DFT results

Q: What does PBEsol give for Hf substituting for Y in YInSe2 in R-3m (1 in 7) (remark: doubtful)?
A: The net spin magnetisation per cell is 0.316 μ_B and the largest local magnetic moment (spin contribution) is 0.058 μ_B.

Q: What does mBEEF give for a manganese-for-chromium substitution in rhombohedral VMo₂CrO₆ in R3, rhombohedral (1 in 4) (remark: doubtful)?
A: The net spin magnetisation per cell is 3 μ_B and the largest local magnetic moment (spin contribution) is 2.237 μ_B.

Q: What does Hartree-Fock give for a cadmium-for-aluminum substitution (site 2 of 2) in rhombohedral InAl₂N₃ in R3, rhombohedral (1 in 8) (remark: doubtful)?
A: The net spin magnetisation per cell is 1 μ_B.

Q: What does r2SCAN give for a neutral vacancy on the arsenic sublattice in trigonal Ga₅AlN₅As in P3m1, trigonal (48-atom cell) (remark: doubtful)?
A: The net spin magnetisation per cell is 0.250 μ_B and the largest local magnetic moment (spin contribution) is 0.018 μ_B.

Q: What does r2SCAN+rVV10 give for a neutral Sb vacancy in Ga6P5Sb in P3m1 (48-atom cell) (remark: doubtful: the moment doesn't fit the electron count, so bands are partly filled on this k-mesh)?
A: The net spin magnetisation per cell is 1.222 μ_B and the largest local magnetic moment (spin contribution) is 0.128 μ_B.

Q: What does PBEsol give for a platinum-for-copper substitution in chalcopyrite-type CuPN₂ (1 in 8)?
A: The net spin magnetisation per cell is 0.998 μ_B and the largest local magnetic moment (spin contribution) is 0.425 μ_B.

Task: estimate the r2SCAN result for Te substituting for Cl in elpasolite Cs2NaLaCl6 in Fm-3m (1 in 18).
Answer: net spin magnetisation per cell 1 μ_B and largest local magnetic moment (spin contribution) 0.467 μ_B

Q: What does LDA give for a bismuth-for-tin substitution in hexagonal BaSn₃O₄ in P-62c, hexagonal (1 in 12) (remark: doubtful)?
A: The net spin magnetisation per cell is 0.004 μ_B and the largest local magnetic moment (spin contribution) is 0.000 μ_B.